DFT results

Q: What does rev-vdW-DF2 give for GeBiSbTe4 (P21/m)?
A: The conduction-band effective mass is 0.10 m_0.

Task: estimate the PBEsol+SOC result for the Se$_{\mathrm{Br}}$ defect in CsBeBr$_{3}$ (R3m, No. 160) (site fraction 1/27).
Answer: total magnetization of the cell 0.977 μB, maximum local spin moment 0.463 μB and largest single-atom μ$_{orb}$ (magnitude) 0.180 μB

Q: What does r2SCAN+D3(BJ) give for the Ti$_{\mathrm{In}}$ defect in CuAu-ordered copper indium sulfide (P$\bar{4}$m2, No. 115) (site fraction 1/8)?
A: The substitution energy E$_{sub}$ is -1.32 eV.

Q: What does DD-r2SCANH give for Ti substituting for Sr in SrCu2O2 (I41/amd) (1 in 6) (remark: doubtful)?
A: The theoretical largest energy gap near the Fermi level is 1.048 eV.
In the lab, undoped SrCu2O2 (tetragonal, I41/amd) shows an optical gap of 3.3 eV (direct, approximate).

Q: What does r2SCAN meta-GGA give for the neutral V$_{\mathrm{S}}$ defect (site 1 of 4) in Cd$_{5}$ZnS$_{6}$ (R3, No. 146) (simulation box of 24 atoms)?
A: The average outward displacement of the defect's nearest neighbors is -0.440 Å and the maximum atomic displacement in the host lattice is 0.627 Å.

Q: What does DFT-LDA give for the Cl$_{\mathrm{S}}$ defect (site 8 of 10) in Hf$_{2}$ZrTi$_{2}$S$_{10}$ (P3m1, No. 156) (site fraction 1/30) (remark: doubtful: it includes the strain energy of another functional's geometry)?
A: The substitution energy E$_{sub}$ is -0.57 eV.

Q: What does BEEF-vdW give for Bi$_{3}$Se$_{4}$ (R$\bar{3}$m, No. 166)?
A: The electronic density of states near the Fermi level (within about 0.4 eV) is 0.369 states/eV per atom.

Task: estimate the r2SCAN+D3(BJ) result for the silver thiogallate(100) surface (Pmn2$_{1}$, No. 31) (7.8 Å thick film).
Answer: electron affinity 4.04 eV

Task: estimate the r2SCAN meta-GGA result for the neutral V$_{\mathrm{Ir}}$ defect in BaPtIrGe$_{2}$ (I$\bar{4}$m2, No. 119) (simulation box of 25 atoms).
Answer: electronic density of states near the Fermi level (within about 0.4 eV) 0.390 states/eV per atom

Task: estimate the r2SCAN+D3(BJ)-ATM result for the Se$_{\mathrm{Te}}$ defect (site 3 of 6) in a sheet of SnSb$_{3}$Te$_{6}$ (site fraction 1/12).
Answer: electron work function 4.93 eV

Q: What does HSE06 hybrid DFT give for Eu substituting for K in KBaCoH6 (F-43m) (1 in 8) (remark: doubtful)?
A: The theoretical largest energy gap near the Fermi level is 2.201 eV, the total magnetization of the cell is 7.25 μB and the maximum local spin moment is 6.896 μB.

Q: What does DFT-LDA give for the neutral Ge$_{\mathrm{Au}}$ defect (next to 10 Au and 2 Ge) in Au$_{8}$Ge (I4/mmm, No. 139) (simulation box of 27 atoms)?
A: The electronic density of states near the Fermi level (within about 0.4 eV) is 0.333 states/eV per atom.

Q: What does r2SCAN+rVV10+SOC give for the neutral V$_{\mathrm{La}}$ defect (site 4 of 5) in La$_{12}$AgAl$_{3}$ (P4/mmm, No. 123) (32-atom supercell, referenced to the pure elements) (remark: doubtful: it includes the strain energy of another functional's geometry)?
A: The energy of formation is 0.84 eV.

Q: What does DFT (PBEsol) give for the (010) surface of Si (P21/m) (7.7 Å film, hydrogen-capped)?
A: The ionization potential (IP) is 5.09 eV.

Q: What does HSE06 hybrid DFT give for the CrMnIrSi(110) surface (F$\bar{4}$3m, No. 216) (8.2 Å thick film) (remark: doubtful: it includes the strain energy of another functional's geometry)?
A: The γ$_{surf}$ is 1.32 J/m².

Q: What does r2SCAN meta-GGA give for schreibersite (Fe$_{2}$NiP)?
A: The electronic density of states near the Fermi level (within about 0.4 eV) is 0.618 states/eV per atom, the spin polarisation near the Fermi level is -46.75 % and the maximum local spin moment is 2.750 μB.